{"compound": "ordered PbZr₀.₅Ti₀.₅O₃", "space_group": "R3m", "system": "Co interstitial (Coᵢ)", "method": "r2SCAN with HSE06 band edges", "remark": "a lower state may be missing; less sure for a partly filled d or f shell; the host's gap is unsure", "(5+/3+) transition level above the valence band [eV]": 0.57, "(5+/3+) transition level below the conduction band [eV]": 3.31, "(3+/2+) triple donor level above the valence band [eV]": 1.39, "(3+/2+) triple donor level below the conduction band [eV]": 2.49, "(2+/+) double donor level above the valence band [eV]": 2.38, "(2+/+) double donor level below the conduction band [eV]": 1.50}
{"compound": "α-Al₂O₃", "space_group": "R-3c", "system": "H–Ga complex (Hᵢ–Ga_Al), spin-polarized, total moment 1 μB at charge state 0 and 0 μB at charge state -1", "method": "HSE06", "remark": "one charge is never the lowest (negative U)", "acceptor ionization energy (0/−) [eV]": 4.53, "(0/−) acceptor level below the conduction band [eV]": 3.58}
{"compound": "interfacial N dangling bond backed by two Si and one Ga, with F added, in Si₃N₄ on the polar faces of GaN", "system": "Si₃N₄/GaN interface #1 (Ga-polar, (0001)), 1.4 Å on the amorphous Si₃N₄ side", "method": "HISS", "remark": "one site in one model; the site was built around H, so may be tight; a lower structure may be missing; not checked against measurements", "reaction energy ΔE of passivation by atom exchange with F₂ molecules, for a Fermi level in the middle of the GaN band gap (ΔE < 0 if exothermic) [eV]": -0.42, "passivation energy ΔE_pass with HF as precursor and 1/2 H₂ as by-product (negative = exothermic), E_F at midgap of GaN [eV]": 2.62}
{"compound": "gaseous AuBr3", "system": "name: gold tribromide", "method": "G0W0@ωB97X-D3(BJ)//ωB97X-D3(BJ)", "remark": "not checked against measurements", "binding energy of occupied level 1 counted down from the HOMO, degenerate levels counted once [eV]": 10.2, "binding energy of occupied level 2 counted down from the HOMO, degenerate levels counted once [eV]": 10.2, "binding energy of occupied level 3 counted down from the HOMO, degenerate levels counted once [eV]": 10.8, "binding energy of occupied level 4 counted down from the HOMO, degenerate levels counted once [eV]": 10.8, "binding energy of occupied level 5 counted down from the HOMO, degenerate levels counted once [eV]": 11.2, "binding energy of occupied level 6 counted down from the HOMO, degenerate levels counted once [eV]": 11.5}
{"compound": "antipolar orthorhombic Pbca ZrO₂ with cation fractions of 3.12% strontium and 3.12% tungsten", "system": "zero stress, one Zr₃₀SrWO₆₄ special quasirandom structure (SQS)", "method": "r2SCAN+rVV10", "cell volume normalized per cation site [Å^3]": 33.83}
{"compound": "wurtzite Al₀.₇₅Sc₀.₂₅N co-doped with Mg (4.17% of cation sites) and Hf (4.17% of cation sites)", "system": "zero stress, one Al₃₂Sc₁₂Hf₂Mg₂N₄₈ SQS supercell, coherent switching path through the planar layered-hexagonal structure", "method": "r2SCAN+rVV10", "mean anion travel with respect to the cation sublattice [Å]": 1.061, "mean effective charge of an anion over its switching displacement [e]": -3.01}
{"compound": "AlN", "system": "substitutional Os impurity at the Al site (Os_Al), spin-polarized, total moment 1 μB at charge state 0 and 2 μB at charge state -1", "method": "r²SCAN", "remark": "such values missed their lab check", "Franck–Condon shift d_FC in charge state 0, from the geometry of charge state -1 [eV]": 0.66, "Huang-Rhys parameter for charge state 0, from the relaxed geometry of charge state -1": 9.5, "effective phonon energy at charge 0, 0/-1 configuration coordinate [meV]": 60, "Franck–Condon shift d_FC in charge state -1, from the geometry of charge state 0 [eV]": 0.66, "Huang-Rhys parameter for charge state -1, from the relaxed geometry of charge state 0": 9.8, "effective phonon energy at charge -1, 0/-1 configuration coordinate [meV]": 57}
{"compound": "cubic Y2O3", "space_group": "Ia-3", "system": "F on O's site next to Ge on Y's site, in its lowest form at each charge", "method": "r²SCAN", "remark": "the supercell may bias an open shell's anisotropy; not checked against measurements", "lowest principal value of the defect elastic dipole, q = -1, Fermi energy at the valence-band maximum (expansion positive) [eV]": 2.6, "middle of the three eigenvalues of the elastic dipole P, charge state q = -1, Fermi level pinned at the VBM, P > 0 for expansion [eV]": 8.1, "P_1 in the -1 charge state for E_F = E_v (elastic dipole principal values ordered P_1 ≥ P_2 ≥ P_3, positive for dilatation of the crystal) [eV]": 9.6}
{"compound": "surface reaction O₃* → O₂* + O* over Ru(10-15) at a Me-amd coverage of 2.4 per nm²", "system": "1.69 nm² cell, Me-amd: N,N'-dimethylacetamidinate", "method": "optB88-vdW//rev-vdW-DF2", "remark": "the same calculation in rev-vdW-DF2 missed its lab check on clean surfaces' barriers; an adsorbed state may be short-lived; it may split as it lands; no saddle, as the path falls straight to the products; a reactant or product has no intact minimum", "highest energy on the proposed pathway, referenced to products adsorbed on separate slabs [eV]": 2.87}
{"compound": "monoclinic HfO₂", "system": "Sr–S complex (Sr_Hf–S_O), charge 0, on the O site with 3 Hf at 2.04 to 2.14 Å, atom: S with 1 O at 1.68 Å, 5 Hf at 2.42 to 3.25 Å and 1 Sr at 2.72 Å, part of the defect", "method": "r²SCAN", "ground-state Bader charge of S [e]": -0.11}
{"compound": "monoclinic ZrO₂", "system": "substitutional Fe impurity at the Zr site (Fe_Zr), charge -2, spin 2, about C1 symmetry, nucleus: Zr with 7 O at 1.96 to 2.34 Å, 3.87 Å from the atom with the most spin", "method": "DD-PBE0 on HSE06 geometries", "remark": "hardly checked against measurements for such a metal; the isotropic part lacks core polarization", "Zr-91 spin-dipolar hyperfine constant A_dip (A∥ = A_iso + 2A_dip) [MHz]": -0.23}
{"compound": "AlInSSe₂ monolayer of the α-In₂Se₃ structure type, stacked Se-Al-S-In-Se upward from the bottom", "system": "optimized from a polar initial structure, lower metal tetrahedrally and upper metal octahedrally coordinated", "method": "r²SCAN", "remark": "not checked against measurements", "lattice constant a [Å]": 3.888, "thickness from atomic positions (z_max − z_min) [Å]": 6.23, "middle-anion height above the mean metal plane [Å]": 0.260, "out-of-plane polarization P_2D (positive upward) [pC/m]": -14.07, "vacuum-to-vacuum electrostatic potential step (top minus bottom) [V]": -1.589}
{"compound": "K/Ta co-doped perovskite CaTiO₃ (1 K_Ca + 1 Ta_Ti per 8 f.u.)", "system": "single SQS, zero stress, space group P1, pseudocubic axes with a ≤ b ≤ c", "method": "PBEsol on r2SCAN+rVV10 geometries", "remark": "not checked against measurements", "mean Born effective charge Z*_aa of Ti [e]": 6.97, "average Z*_bb(Ti) [e]": 6.76, "mean cc component of the Born effective charge tensor of Ti [e]": 6.79, "mean Born effective charge Z*_aa of Ta [e]": 7.71, "average Z*_bb(Ta) [e]": 7.59, "mean cc component of the Born effective charge tensor of Ta [e]": 7.73}
{"compound": "gas-phase PH₃ activation by Ru(CO)₄ through oxidative addition to yield RuH(PH₂)(CO)₄", "method": "r2SCAN-D4//ωB97X-D3(BJ)", "remark": "the same calculation in ωB97M-V missed its lab check on transition metals' reaction enthalpies", "molar reaction enthalpy Δ_rH at T = 298 K [kJ mol⁻¹]": -114.3}
{"compound": "amorphous Nb₂O₅ network", "system": "reaction Nb-O + CH3OH → Nb-OCH3 + H-O of one molecule with one Nb-O bond, local geometry of one site selected for a low transition state: Nb–O 2.05 Å, Nb–O–Nb 135°, 6 O nearest neighbours at the attacked Nb, 2 Nb at the leaving O", "method": "PBE0-D3(BJ) on r2SCAN+rVV10 geometries", "remark": "the same calculation in r2SCAN+rVV10 missed its lab check on reaction energies; a learned potential made the glass; the search is unsure in glasses with a metal; the attacked bond doesn't fully break", "reaction energy ΔE referenced to the isolated molecule and the bare glass, negative if favorable [eV]": -0.13}
{"compound": "GaN:Li,P (4.17 and 4.17 cat%, respectively), layered hexagonal structure with the layers fixed flat", "system": "zero stress, one Ga₄₄Li₂P₂N₄₈ special quasirandom structure (SQS)", "method": "HSE06 on r2SCAN+rVV10 geometries", "remark": "not checked against measurements", "highest occupied level relative to that of the wurtzite phase, aligned at the anions [eV]": 0.35, "conduction band edge position relative to the wurtzite conduction band edge, aligned at the anions [eV]": -0.14}
{"compound": "amorphous InGaZnO₄ with a low mass density of 4.75 g cm⁻³", "system": "O atom (bonded to 1 In, 1 Ga and 1 Zn; 2.97 Å from the defect) at an O vacancy (charge +2; the missing O was bonded to 1 In, 1 Ga and 2 Zn; nearest metals Zn at 1.9 Å, Ga at 2.2 Å, In at 2.6 Å, Zn at 2.7 Å and Zn at 3.0 Å)", "method": "r²SCAN", "remark": "not checked against measurements; a learned potential made the glass; includes a lasting rearrangement of the glass; without the cell's charged background, about 0.2 eV higher per unit of positive charge; with the core hole its sign may differ", "initial-state O 1s core-level shift (CLS) from the mean O binding energy in the defect-free film [eV]": 0.19, "defect-induced initial-state shift in the O 1s binding energy of the same atom [eV]": 0.33}
{"compound": "amorphous oxide of In and Zn in the atomic ratio 1:1", "system": "O atom (bonded to 2 In and 1 Zn; 2.92 Å from the defect) at an O vacancy holding one H (charge +1; as H on metal; the missing O was bonded to 2 In and 2 Zn; nearest metals Zn at 1.9 Å, In at 2.1 Å, In at 2.2 Å, Zn at 2.3 Å and Zn at 3.0 Å)", "method": "HSE06 on r2SCAN geometries", "remark": "such values missed their lab check; a learned potential made the glass", "¹⁷O C_Q [MHz]": 4.31}
{"compound": "bare (110) surface of NiAl", "system": "ordered monolayer of the phosphonic acid C18H39O3P (R-PO(OH)2 → RPO3* + H2, R = octadecyl), 4.33 molecules/nm², 1 per cell", "method": "rev-vdW-DF2", "remark": "not checked against measurements", "per-molecule reaction energy ΔE_r (from the uncoated surface and gaseous reactant, ΔE_r < 0 favorable) [eV]": -3.62, "area-normalized reaction energy with respect to the uncoated substrate and the vapor (negative values favorable) [eV/nm²]": -15.7, "work function of the bare surface [eV]": 4.96}
{"compound": "amorphous oxide of Ga and Zn in the atomic ratio 1:2", "system": "Zn atom (bonded to 4 O; 3.77 Å from the defect) (the lower in shift of 2 such) at an O vacancy with one H 3.8 Å away (charge -1; as H on metal; the missing O was bonded to 2 Ga and 1 Zn; the metals nearest to the vacant site are Zn at 1.7 Å, Ga at 1.8 Å, Zn at 2.1 Å, Zn at 2.4 Å and Zn at 2.8 Å)", "method": "r²SCAN", "remark": "not checked against measurements; a learned potential made the glass; metals trap two of the electrons, and in HSE06 such forms are almost never as stable as charge +1; without the cell's charged background, about 0.2 eV higher per unit of positive charge; with the core hole its sign may differ", "initial-state Zn 1s core-level shift (CLS) from the mean Zn binding energy in the defect-free film [eV]": 0.15, "defect-induced initial-state shift in the Zn 1s binding energy of the same atom [eV]": -0.08}
{"compound": "the first transition state in the aqueous cleavage of the Hf-N bond of HfF3-NHHf(OH)3 (a cluster model of the oxidised surface of a nitride of Hf) by F⁻", "system": "3 further explicit waters, etchant at 1 mol/L, a path on which the metal first binds the new group; at this point: Hf-F forms", "method": "B3LYP-D4/C-PCM", "r(Hf–N_leaving) [Å]": 2.245, "imaginary frequency magnitude [cm⁻¹]": 106, "r(Hf–F, forming) [Å]": 3.217, "forming bond–leaving group bond angle [deg]": 87}
{"compound": "N on O's site with added H near the interface of amorphous Al2O3 on amorphous In3GaZn2O8", "system": "0.1 Å into the amorphous In3GaZn2O8 from interface 1", "method": "r²SCAN", "remark": "one site in one model; one charge is only metastable; the glass itself may hold the carrier; the passivant doesn't stay bonded at the defect; includes a wider rearrangement of the stack; its depth differs with its charge; the same calculation in HSE06 missed its lab check", "(+4/+3) charge transition level above the a-In₃GaZn₂O₈ VBM [eV]": 1.67}
{"compound": "a Si dangling bond (backed by three O) near the interface of SiO2 on Si0.75Ge0.25(110) strained to Si", "system": "4.3 Å into the amorphous SiO2 from interface 2, total charge 0, reaction: Si-H → bare Si + H on a nearby anion", "method": "r2SCAN + harmonic transition-state theory", "remark": "one path at one site in one model; only H's modes are counted; no tunnelling; the same calculation in HSE06 missed its lab check", "hydrogen/deuterium rate ratio of the forward reaction at 125 °C": 2.3, "hydrogen/deuterium rate ratio of the forward reaction at 400 °C": 1.7}
{"compound": "β-Ga2O3", "space_group": "C2/m", "system": "N on O's site next to Sn on Ga's site, charge +1, spin 1/2, on the Ga site with 6 O at a mean 2.00 Å and the O site with 3 Ga at a mean 1.87 Å, about Cs symmetry", "method": "PBEsol on HSE06 geometries", "total spin-up minus spin-down population of the Ga atoms [electrons]": 0.00, "total spin-up minus spin-down population of the N atoms [electrons]": 0.78, "total spin-up minus spin-down population of the O atoms [electrons]": 0.23, "total spin-up minus spin-down population of the Sn atoms [electrons]": 0.00}